Simulation summary

When Ca6ZrSe8 (Fm-3m) (under biaxial strain of +2.4% in the (111) plane, other dimensions fixed) is calculated with PBEsol (remark: without LO-TO splitting), the maximum zone-center phonon frequency (no LO-TO splitting) is 249 cm-1.